Calculated properties

CuGaP4Si2 (space group I-42m) by r²SCAN+rVV10 → magnetization M 0.00 Bohr magnetons per atom
BiRhZr (space group F-43m), start: r²SCAN by GW (G0W0@r²SCAN) → calculated VBM–CBM gap 1.41 eV
AgNiCl3 (space group R-3c) by r²SCAN+rVV10 → largest altermagnetic band splitting 0.11 eV, energy of the lowest non-altermagnetic order relative to the lowest altermagnetic order 39.7 meV per magnetic atom
HNaO (space group P21/c) by r²SCAN → B0 34 GPa
IrBe3 (space group Pm-3n) by PBE → formation energy per atom -0.26 eV per atom
MgAl2H8 (space group P2) by HSE06 → calculated VBM–CBM gap 4.26 eV
LiBeBN2 (space group P3m1) by r²SCAN → magnetization M 0.00 Bohr magnetons per atom
CaNiO5V2 (space group C2221), double counting: following, kelvin: 600 by PBEsol+DMFT at 600 K → relative spectral weight of the magnetic ions at the poorer edge of that gap 85 %
Ba3LaO12Ta3 (space group R3m) by r²SCAN → magnetization M 0.00 Bohr magnetons per atom
Cu4KSe4 (space group Cmmm) by r²SCAN → magnetization M 0.00 Bohr magnetons per atom
BC2Sc2 (space group I4/mmm) by r²SCAN+rVV10 → formation energy per atom -0.72 eV per atom
Au2GaMg2 (space group P-3m1) by r²SCAN → average volume per atom 19.1 Å³/atom
BaFeLiTe3 (space group Cmcm) by r²SCAN → site magnetic moment (max.) 3.47 μ_B, μ0M 0.00 T, energy gain of the FM state over the most stable alternative spin configuration -208 meV per magnetic atom
ilmenite-type MgO3Sn (space group R-3) by PBE0 → calculated VBM–CBM gap 5.32 eV; vs experimental value: MgO3Sn (phase not stated): optical gap 3.38 eV (film, direct allowed, spray-deposited from 1:1 Mg:Sn solution, annealed at 500 C, Tauc plot)
Ba4Bi2O (space group I4mm) by PBEsol, at 300 K with vibrations → mean atomic volume at T = 300 K from the PBEsol functional with lattice vibrations 36.79 Å³/atom
FNO2Si2 (space group P21) by optB86b-vdW → average volume per atom 12.5 Å³/atom
BiBr6CsPb (space group P312) by DD-r²SCANH with spin-orbit coupling → calculated VBM–CBM gap 3.98 eV
AlCNi2Ta3 (space group Fd-3m) by r²SCAN → crystal density 12.37 g/cm3, energy relative to competing phases 25 meV/atom, cohesive energy of the solid 6.89 eV per atom, Fermi-level density of states 0.49 per eV per atom
F5NaTc (space group C2/c) by r²SCAN → average volume per atom 15.1 Å³/atom
Sc3Si5TiV (space group Ama2) by PBE → magnetization M 0.00 Bohr magnetons per atom
CoO4P (space group Cc) by r²SCAN+U → crystal density 2.75 g/cm3, energy relative to competing phases 60 meV/atom
AsCsMn2S (space group Cmcm) by PBE → magnetization M 0.00 Bohr magnetons per atom
4H-SZn by r²SCANh → calculated smallest direct band-gap energy Eg,dir 3.41 eV, crystal density 4.13 g/cm3, energy relative to competing phases -619 meV/atom; vs experimental value: band gap 3.85 eV (4H); SZn (phase not stated): density 4 g/cm³ (powder, typical pigment grade)
Cu2O3 (space group P21/m) by r²SCAN+rVV10 → crystal density 5.83 g/cm3, energy relative to competing phases 83 meV/atom, cohesive energy of the solid 3.95 eV per atom
Fe6P2Si (space group P-6) by PBE → site magnetic moment (max.) 2.17 μ_B, μ0M 1.18 T, magnitude of the spin polarisation P at the Fermi energy 86 %, energy gain of the FM state over the most stable alternative spin configuration 53.7 meV per magnetic atom
LuMg2O6Ta (space group Cm) by HSE06 → calculated smallest direct band-gap energy Eg,dir 5.33 eV, crystal density 7.22 g/cm3, energy relative to competing phases 113 meV/atom
Cd2AsI2 (space group P21/c) by r²SCAN+rVV10 → magnetization M 0.00 Bohr magnetons per atom
CuNiO2 (space group I41/amd) by r²SCAN linear response → paramagnetic Curie temperature θp from linear-response theory -294 K, mean-field T_N from linear-response exchange constants 395 K
CoCl2·2H2O (space group Immm) by r²SCAN → crystal density 2.66 g/cm3, energy relative to competing phases 34 meV/atom, cohesive energy of the solid 3.50 eV per atom; vs experimental value: CoCl2(H2O)2 (monoclinic, C2/m): density 2.477 g/cm³
MgWMoO7 (space group R3m) by r²SCAN → crystal density 3.29 g/cm3, energy relative to competing phases 55 meV/atom, cohesive energy of the solid 5.88 eV per atom
FeNiO4Rb2 (space group Pc) by r²SCAN+U → formation energy per atom -1.48 eV per atom
Na2LiScO2(N3)2 (space group C2/m) by r²SCANh → average volume per atom 11.4 Å³/atom